Relaxed structures from a DFT study of N on Ge's site at the perfect screw dislocation in Ge (Fd-3m)

They can include metastable forms and reference structures, such as a clean host or a free molecule. Learned potentials proposed many of the starting structures, and made any amorphous part.

The defect in the dipole's cell (Ge575N, charge +1), relaxed in r2SCAN:
576
Lattice="21.2816 -19.7002 2.0054 20.7081 19.7002 -2.014 0 0 16.0607" pbc="T T T"
Ge 30.176 10.236 -1.01
Ge 27.847 9.45 -0.783
Ge 13.861 6.913 -0.66
Ge 13.865 9.375 -0.724
Ge 25.525 6.186 -0.581
Ge 16.183 10.212 -0.585
Ge 23.175 10.281 -0.579
Ge 25.49 13.581 -0.616
Ge 18.552 6.14 -0.495
Ge 20.867 6.981 -0.489
Ge 20.856 9.444 -0.532
Ge 16.18 12.675 -0.545
Ge 23.167 12.746 -0.521
Ge 18.496 13.511 -0.474
Ge 18.585 3.68 -0.346
Ge 18.469 15.972 -0.328
Ge 20.775 16.824 -0.313
Ge 16.451 0.38 -0.03
Ge 40.788 0.405 0.012
Ge 20.706 19.282 -0.048
Ge 14.191 -0.474 0.051
Ge 5.835 0.472 0.087
Ge 25.847 -3.55 0.415
Ge 14.116 -2.94 0.379
Ge 5.712 2.923 0.378
Ge 36.056 3.628 0.407
Ge 28.211 -2.671 0.565
Ge 33.734 2.78 0.551
Ge 8.043 3.678 0.632
Ge 11.826 -6.302 0.749
Ge 11.835 -3.88 0.67
Ge 8.043 6.159 0.736
Ge 30.46 -6.946 0.882
Ge 31.353 6.918 0.858
Ge 31.356 9.391 0.938
Ge 30.462 -9.418 0.958
Ge 10.357 9.432 1.012
Ge 9.473 -7 1.08
Ge 29.034 6.123 1.146
Ge 10.357 6.962 1.092
Ge 32.76 -6.104 1.227
Ge 29.034 3.657 1.24
Ge 12.689 10.218 1.233
Ge 32.723 -3.604 1.346
Ge 26.683 10.271 1.269
Ge 26.677 12.744 1.339
Ge 7.064 -2.779 1.437
Ge 12.748 2.802 1.404
Ge 15.045 6.112 1.394
Ge 24.361 7.002 1.441
Ge 17.357 9.406 1.437
Ge 24.351 9.465 1.409
Ge 15.004 13.497 1.449
Ge 15.067 3.647 1.548
Ge 22.042 6.169 1.524
Ge 17.366 6.944 1.486
Ge 19.675 10.244 1.475
Ge 19.665 12.705 1.527
Ge 21.979 13.545 1.51
Ge 4.75 -3.647 1.56
Ge 35.078 -2.918 1.598
Ge 26.711 2.907 1.573
Ge 10.754 -0.569 1.68
Ge 19.765 2.86 1.694
Ge 22.073 3.705 1.664
Ge 21.947 16.005 1.663
Ge 34.898 -0.474 1.907
Ge 24.539 -0.373 1.946
Ge 26.865 0.463 1.9
Ge 17.549 -0.45 2.037
Ge 2.283 0.439 1.989
Ge 12.97 0.372 1.966
Ge 19.854 0.403 1.981
Ge 37.243 0.374 1.996
Ge 6.973 -0.341 2.116
Ge 20.033 -16.837 2.284
Ge 22.339 -15.982 2.301
Ge 22.271 -3.678 2.302
Ge 17.599 -2.911 2.284
Ge 22.322 -13.519 2.441
Ge 19.97 -6.99 2.445
Ge 15.289 -3.759 2.387
Ge 24.583 -2.819 2.353
Ge 37.24 2.823 2.365
Ge 4.54 3.745 2.39
Ge 17.65 -12.764 2.481
Ge 24.636 -12.674 2.515
Ge 17.651 -10.301 2.535
Ge 19.97 -9.454 2.492
Ge 15.299 -6.221 2.529
Ge 22.287 -6.14 2.456
Ge 15.328 -13.608 2.575
Ge 24.642 -10.208 2.551
Ge 26.974 -6.892 2.627
Ge 10.624 -2.897 2.617
Ge 12.98 -9.521 2.734
Ge 26.957 -9.357 2.69
Ge 12.986 -7.063 2.741
Ge 29.357 -3.601 2.723
Ge 32.503 3.597 2.673
Ge 29.305 -6.084 2.83
Ge 9.197 3.011 2.765
Ge 32.531 6.071 2.803
Ge 30.148 0.334 2.863
Ge 30.18 10.237 3.003
Ge 9.101 0.6 3.05
Ge 33.967 -7.021 3.232
Ge 8.3 -6.14 3.158
Ge 30.19 2.777 3.184
Ge 11.544 6.121 3.17
Ge 27.875 6.937 3.225
Ge 27.859 9.418 3.233
Ge 8.313 -3.662 3.282
Ge 11.549 3.648 3.316
Ge 13.857 9.41 3.294
Ge 31.648 -2.83 3.437
Ge 25.533 6.186 3.439
Ge 13.866 6.941 3.359
Ge 16.184 10.219 3.429
Ge 23.171 10.273 3.432
Ge 25.483 13.57 3.384
Ge 18.542 6.134 3.517
Ge 20.86 6.974 3.521
Ge 20.851 9.438 3.48
Ge 16.174 12.68 3.467
Ge 23.162 12.737 3.489
Ge 18.49 13.519 3.541
Ge 36.264 -3.742 3.6
Ge 3.543 -2.84 3.627
Ge 16.26 2.823 3.615
Ge 25.548 3.73 3.579
Ge 38.575 -2.907 3.698
Ge 23.244 2.892 3.692
Ge 18.573 3.67 3.661
Ge 18.464 15.981 3.687
Ge 20.77 16.827 3.705
Ge 38.508 -0.448 3.943
Ge 23.363 0.434 3.945
Ge 3.376 -0.393 3.987
Ge 21.058 -0.414 3.997
Ge 28.054 -0.319 3.982
Ge 16.311 0.372 3.99
Ge 40.815 0.402 3.992
Ge 20.686 19.283 3.991
Ge 13.99 -0.49 4.099
Ge 33.924 0.349 4.078
Ge 5.634 0.46 4.066
Ge 23.517 -16.805 4.282
Ge 18.847 -16.031 4.323
Ge 18.778 -3.725 4.304
Ge 21.088 -2.872 4.278
Ge 18.796 -6.188 4.446
Ge 25.762 -3.638 4.43
Ge 14.112 -2.942 4.391
Ge 5.709 2.925 4.394
Ge 36.055 3.64 4.436
Ge 18.827 -13.568 4.468
Ge 25.807 -13.495 4.526
Ge 21.144 -12.721 4.457
Ge 21.143 -10.257 4.502
Ge 23.46 -9.413 4.544
Ge 16.48 -7.031 4.523
Ge 23.46 -6.949 4.491
Ge 31.703 -0.528 4.492
Ge 14.152 -12.807 4.631
Ge 16.476 -9.496 4.559
Ge 25.776 -6.104 4.59
Ge 11.779 -3.697 4.645
Ge 28.065 -2.765 4.568
Ge 33.742 2.786 4.577
Ge 28.126 -12.676 4.699
Ge 14.16 -10.346 4.695
Ge 28.13 -10.216 4.714
Ge 11.782 -6.181 4.748
Ge 7.987 3.864 4.686
Ge 7.998 6.285 4.766
Ge 30.472 -6.973 4.9
Ge 31.353 6.93 4.873
Ge 30.458 -9.435 4.971
Ge 10.362 9.436 5.031
Ge 31.356 9.399 4.954
Ge 9.467 -6.989 5.101
Ge 10.352 6.974 5.103
Ge 32.827 -6.296 5.249
Ge 29.043 6.103 5.212
Ge 32.843 -3.881 5.341
Ge 29.061 3.618 5.277
Ge 12.694 10.208 5.289
Ge 26.671 10.281 5.265
Ge 26.663 12.746 5.346
Ge 7.072 -2.819 5.418
Ge 15.041 6.102 5.409
Ge 24.346 9.466 5.421
Ge 12.759 2.762 5.451
Ge 22.036 6.17 5.534
Ge 17.364 6.939 5.502
Ge 24.353 7.004 5.451
Ge 17.356 9.405 5.452
Ge 19.676 10.243 5.489
Ge 19.667 12.708 5.539
Ge 15.015 13.483 5.479
Ge 21.984 13.55 5.523
Ge 4.754 -3.666 5.561
Ge 35.113 -2.937 5.628
Ge 26.719 2.905 5.59
Ge 15.074 3.629 5.568
Ge 9.066 0.552 5.694
Ge 19.753 2.861 5.703
Ge 22.059 3.707 5.673
Ge 21.955 16.013 5.676
Ge 26.797 0.453 5.924
Ge 17.555 -0.453 5.992
Ge 35.188 -0.474 5.966
Ge 6.851 -0.389 5.981
Ge 24.495 -0.389 6.012
Ge 19.846 0.402 5.952
Ge 37.441 0.375 6.028
Ge 12.853 0.325 6.13
Ge 2.28 0.436 6.055
Ge 20.038 -16.842 6.292
Ge 22.345 -15.994 6.312
Ge 22.254 -3.685 6.327
Ge 17.593 -2.911 6.286
Ge 15.287 -3.759 6.403
Ge 24.563 -2.837 6.377
Ge 37.272 2.82 6.37
Ge 4.537 3.743 6.404
Ge 22.324 -13.531 6.454
Ge 17.654 -12.758 6.501
Ge 24.639 -12.688 6.531
Ge 19.969 -9.454 6.51
Ge 19.964 -6.991 6.466
Ge 15.302 -6.221 6.534
Ge 22.279 -6.147 6.475
Ge 15.338 -13.6 6.603
Ge 17.652 -10.296 6.553
Ge 24.634 -10.227 6.566
Ge 26.955 -6.945 6.635
Ge 9.196 2.879 6.634
Ge 12.978 -9.507 6.721
Ge 26.958 -9.411 6.701
Ge 12.98 -7.044 6.706
Ge 29.276 -3.666 6.688
Ge 32.507 3.619 6.703
Ge 29.279 -6.133 6.837
Ge 10.627 -3.026 6.777
Ge 32.524 6.095 6.823
Ge 30.176 10.241 7.017
Ge 10.723 -0.614 7.063
Ge 31.769 -0.646 7.05
Ge 8.281 -6.14 7.178
Ge 11.525 6.113 7.179
Ge 27.838 7.014 7.214
Ge 27.841 9.466 7.235
Ge 33.979 -7.039 7.317
Ge 8.275 -3.666 7.327
Ge 31.63 -3.053 7.272
Ge 30.188 2.849 7.33
Ge 11.508 3.638 7.299
Ge 13.864 9.374 7.321
Ge 25.522 6.194 7.449
Ge 13.861 6.912 7.378
Ge 16.185 10.208 7.45
Ge 23.175 10.284 7.446
Ge 25.491 13.576 7.406
Ge 18.551 6.141 7.533
Ge 20.867 6.98 7.537
Ge 20.855 9.444 7.496
Ge 16.182 12.671 7.492
Ge 23.166 12.748 7.506
Ge 36.284 -3.76 7.623
Ge 3.562 -2.843 7.634
Ge 16.277 2.829 7.64
Ge 25.536 3.735 7.584
Ge 18.496 13.51 7.561
Ge 38.584 -2.91 7.73
Ge 23.227 2.895 7.699
Ge 18.583 3.679 7.681
Ge 18.472 15.971 7.71
Ge 20.777 16.824 7.723
Ge 33.877 0.312 7.942
Ge 38.539 -0.456 8.022
Ge 3.509 -0.392 8.012
Ge 20.973 -0.417 8.013
Ge 27.85 -0.393 8.03
Ge 16.459 0.38 7.994
Ge 23.266 0.436 7.959
Ge 40.815 0.404 8.041
Ge 20.706 19.28 7.996
Ge 14.197 -0.473 8.078
Ge 5.83 0.471 8.118
Ge 23.512 -16.804 8.308
Ge 18.866 -16.022 8.336
Ge 18.759 -3.723 8.319
Ge 21.063 -2.874 8.294
Ge 30.068 0.539 8.31
Ge 25.753 -3.658 8.444
Ge 14.119 -2.939 8.408
Ge 5.71 2.923 8.409
Ge 36.069 3.621 8.436
Ge 18.84 -13.563 8.482
Ge 21.152 -12.719 8.47
Ge 21.145 -10.258 8.516
Ge 16.467 -7.03 8.541
Ge 23.456 -6.955 8.506
Ge 18.782 -6.187 8.462
Ge 25.807 -13.497 8.551
Ge 14.146 -12.783 8.648
Ge 16.472 -9.493 8.575
Ge 23.461 -9.417 8.558
Ge 25.774 -6.121 8.6
Ge 28.07 -2.817 8.593
Ge 33.756 2.754 8.56
Ge 14.146 -10.314 8.709
Ge 11.837 -3.878 8.698
Ge 8.042 3.676 8.664
Ge 28.12 -12.66 8.767
Ge 28.126 -10.206 8.761
Ge 11.828 -6.3 8.778
Ge 8.042 6.157 8.768
Ge 30.465 -6.969 8.913
Ge 31.353 6.959 8.895
Ge 30.462 -9.435 8.991
Ge 10.359 9.425 9.048
Ge 31.36 9.422 8.974
Ge 9.474 -6.995 9.108
Ge 10.358 6.957 9.126
Ge 28.996 6.27 9.21
Ge 32.784 -6.182 9.28
Ge 28.986 3.851 9.267
Ge 12.689 10.212 9.288
Ge 26.679 10.281 9.296
Ge 32.778 -3.714 9.389
Ge 12.749 2.801 9.435
Ge 15.047 6.11 9.429
Ge 24.348 9.474 9.437
Ge 26.676 12.75 9.366
Ge 7.064 -2.78 9.465
Ge 17.368 6.942 9.518
Ge 24.353 7.014 9.465
Ge 17.359 9.404 9.471
Ge 19.677 10.242 9.507
Ge 15.008 13.488 9.491
Ge 21.981 13.544 9.542
Ge 4.751 -3.65 9.586
Ge 35.108 -2.946 9.634
Ge 26.706 2.923 9.592
Ge 15.068 3.645 9.581
Ge 22.038 6.171 9.553
Ge 19.667 12.704 9.56
Ge 10.758 -0.569 9.708
Ge 19.757 2.861 9.724
Ge 22.061 3.708 9.693
Ge 21.949 16.004 9.698
Ge 35.02 -0.499 9.944
Ge 26.636 0.459 9.937
Ge 24.38 -0.391 10.017
Ge 2.282 0.438 10.028
Ge 12.975 0.371 9.995
Ge 19.844 0.405 10.022
Ge 37.321 0.369 10.037
Ge 17.544 -0.449 10.073
Ge 6.972 -0.343 10.145
Ge 20.039 -16.838 10.313
Ge 22.343 -15.983 10.332
Ge 22.239 -3.692 10.337
Ge 17.599 -2.909 10.316
Ge 15.291 -3.754 10.419
Ge 24.542 -2.838 10.38
Ge 37.259 2.819 10.391
Ge 4.54 3.745 10.423
Ge 22.321 -13.522 10.473
Ge 17.655 -12.766 10.513
Ge 24.635 -12.68 10.548
Ge 19.967 -9.459 10.523
Ge 19.959 -6.996 10.478
Ge 22.272 -6.152 10.488
Ge 15.336 -13.61 10.604
Ge 17.65 -10.302 10.566
Ge 24.636 -10.217 10.583
Ge 15.303 -6.214 10.561
Ge 10.626 -2.896 10.646
Ge 26.952 -9.371 10.723
Ge 26.959 -6.912 10.656
Ge 29.308 -3.641 10.725
Ge 32.547 3.635 10.684
Ge 12.986 -9.502 10.767
Ge 12.99 -7.05 10.773
Ge 9.197 3.01 10.796
Ge 32.545 6.103 10.826
Ge 29.294 -6.114 10.854
Ge 30.09 0.612 10.901
Ge 30.177 10.254 11.04
Ge 9.102 0.599 11.079
Ge 8.301 -6.137 11.187
Ge 30.185 3.015 11.191
Ge 11.546 6.119 11.204
Ge 33.969 -7.028 11.305
Ge 8.315 -3.66 11.311
Ge 11.549 3.646 11.348
Ge 27.846 7.007 11.286
Ge 13.86 9.405 11.338
Ge 27.845 9.467 11.283
Ge 31.613 -2.872 11.385
Ge 13.868 6.937 11.397
Ge 25.486 13.568 11.418
Ge 18.543 6.133 11.549
Ge 25.519 6.206 11.467
Ge 20.852 9.437 11.512
Ge 16.186 10.217 11.465
Ge 23.171 10.275 11.464
Ge 16.177 12.678 11.507
Ge 23.165 12.737 11.521
Ge 36.268 -3.753 11.647
Ge 16.261 2.82 11.648
Ge 25.531 3.751 11.589
Ge 20.859 6.975 11.553
Ge 18.492 13.517 11.577
Ge 38.576 -2.909 11.741
Ge 3.546 -2.843 11.659
Ge 23.234 2.899 11.721
Ge 18.573 3.67 11.696
Ge 18.463 15.979 11.727
Ge 20.77 16.826 11.741
Ge 27.978 -0.311 11.883
Ge 38.509 -0.452 12.011
Ge 3.378 -0.396 12.022
Ge 16.311 0.372 12.027
Ge 23.317 0.446 12.028
Ge 33.961 0.35 12.043
Ge 40.815 0.4 12.045
Ge 20.687 19.281 12.035
Ge 13.99 -0.488 12.133
Ge 21.029 -0.412 12.058
Ge 5.635 0.459 12.098
Ge 23.518 -16.805 12.316
Ge 18.775 -3.724 12.341
Ge 21.083 -2.87 12.32
Ge 31.723 -0.535 12.273
Ge 18.861 -16.029 12.354
Ge 14.113 -2.939 12.425
Ge 5.71 2.925 12.426
Ge 18.834 -13.566 12.501
Ge 21.149 -12.718 12.49
Ge 21.145 -10.254 12.534
Ge 23.46 -6.942 12.521
Ge 18.797 -6.186 12.481
Ge 25.748 -3.624 12.452
Ge 36.067 3.636 12.457
Ge 25.807 -13.495 12.559
Ge 16.481 -9.49 12.59
Ge 23.463 -9.408 12.575
Ge 16.481 -7.027 12.556
Ge 25.778 -6.094 12.617
Ge 28.056 -2.752 12.566
Ge 33.756 2.772 12.585
Ge 14.165 -12.791 12.657
Ge 28.127 -12.675 12.732
Ge 14.166 -10.335 12.725
Ge 28.13 -10.215 12.748
Ge 11.78 -3.692 12.678
Ge 7.988 3.865 12.718
Ge 11.783 -6.174 12.781
Ge 8 6.287 12.798
Ge 30.467 -6.97 12.929
Ge 31.357 6.937 12.901
Ge 30.46 -9.433 13.002
Ge 31.358 9.404 12.986
Ge 9.467 -6.978 13.135
Ge 10.353 6.978 13.134
Ge 10.361 9.442 13.063
Ge 29.042 6.139 13.244
Ge 32.799 -6.227 13.293
Ge 29.052 3.663 13.318
Ge 12.686 10.233 13.317
Ge 26.666 10.293 13.319
Ge 32.783 -3.784 13.389
Ge 7.075 -2.819 13.448
Ge 15.045 6.095 13.441
Ge 26.661 12.755 13.39
Ge 12.76 2.761 13.483
Ge 17.365 6.937 13.535
Ge 24.349 7.007 13.487
Ge 17.359 9.402 13.484
Ge 24.345 9.468 13.457
Ge 19.679 10.241 13.521
Ge 15.006 13.495 13.509
Ge 4.757 -3.668 13.593
Ge 26.715 2.938 13.585
Ge 15.075 3.624 13.601
Ge 22.034 6.172 13.569
Ge 19.671 12.705 13.57
Ge 21.988 13.548 13.555
Ge 35.088 -2.928 13.656
Ge 9.068 0.552 13.724
Ge 19.755 2.861 13.738
Ge 22.061 3.711 13.709
Ge 21.958 16.011 13.707
Ge 26.903 0.507 13.938
Ge 17.548 -0.453 14.036
Ge 35.09 -0.473 14.022
Ge 6.854 -0.39 14.012
Ge 24.571 -0.362 14.043
Ge 19.836 0.404 14.007
Ge 2.281 0.435 14.092
Ge 37.372 0.371 14.077
Ge 12.851 0.325 14.163
Ge 20.04 -16.842 14.328
Ge 22.346 -15.992 14.346
Ge 17.593 -2.91 14.323
Ge 15.286 -3.76 14.438
Ge 22.274 -3.669 14.362
Ge 24.589 -2.806 14.416
Ge 37.262 2.821 14.407
Ge 4.538 3.745 14.435
Ge 22.327 -13.529 14.487
Ge 17.655 -12.758 14.532
Ge 19.973 -9.447 14.543
Ge 19.973 -6.984 14.499
Ge 22.292 -6.132 14.509
Ge 15.336 -13.605 14.629
Ge 24.64 -12.683 14.563
Ge 17.654 -10.295 14.585
Ge 24.637 -10.221 14.597
Ge 15.302 -6.221 14.567
Ge 26.959 -9.401 14.733
Ge 12.98 -7.042 14.739
Ge 26.955 -6.933 14.664
Ge 29.251 -3.657 14.693
Ge 9.197 2.879 14.664
Ge 32.469 3.511 14.706
Ge 12.979 -9.505 14.751
Ge 10.626 -3.024 14.809
Ge 32.484 6.023 14.84
Ge 29.275 -6.124 14.86
Ge 31.454 -0.377 14.896
Ge 10.721 -0.613 15.096
Ge 8.28 -6.136 15.214
Ge 11.525 6.115 15.208
Ge 33.961 -7.003 15.344
Ge 31.525 -2.849 15.278
Ge 30.134 2.578 15.272
Ge 11.508 3.64 15.329
Ge 27.849 6.989 15.265
Ge 8.275 -3.664 15.361
N 29.97 0.665 15.458
Ge 25.552 3.728 15.614
Ge 36.262 -3.747 15.655
Ge 3.565 -2.844 15.665
Ge 16.279 2.828 15.673
Ge 23.241 2.895 15.729
Ge 38.568 -2.906 15.76
Ge 3.517 -0.393 16.042
Ge 21.013 -0.413 16.045
Ge 28.284 -0.164 15.961
Ge 23.325 0.438 15.994
Ge 33.69 0.364 15.953
Ge 38.499 -0.452 16.059
Ge 23.513 -16.804 16.34
Ge 21.076 -2.871 16.328
Ge 18.861 -16.022 16.368
Ge 18.766 -3.723 16.351
Ge 18.841 -13.559 16.513
Ge 21.157 -12.709 16.5
Ge 21.159 -10.241 16.547
Ge 23.494 -6.912 16.538
Ge 18.783 -6.189 16.494
Ge 25.81 -13.494 16.582
Ge 16.462 -9.508 16.606
Ge 23.479 -9.387 16.588
Ge 16.464 -7.039 16.571
Ge 25.823 -6.046 16.63
Ge 14.118 -12.825 16.673
Ge 14.131 -10.342 16.736
Ge 28.122 -12.654 16.797
Ge 28.128 -10.198 16.791
